PET-OMAD-S (machine-learned potential) gives AgAl3CuSc (P63/mmc) a Debye temperature from elastic constants of 449.4 K.
TPSS predicts that a substitutional O impurity at the N site (next to 5 Ti and 1 Zr) in N4Ti3Zr (Cmmm) (dopant: O, 25%) has a DOS within ~0.4 eV of EF of 0.387 states/eV per atom.
optB86b-vdW gives a substitutional La impurity at the Ca site in calcium-intercalated graphite (C6Ca) (substituted fraction x = 1/8) (remark: doubtful: it includes the strain energy of another functional's geometry) an energy of substitution of -0.38 eV.
GFN1-xTB (tight binding) predicts that AgI (P63mc) has a calculated maximum gap around the Fermi energy of 3.151 eV and a calculated HOMO-LUMO energy gap ΔEHL of 3.151 eV. Measurements on AgI (phase not stated) find a band gap of 2.82 eV.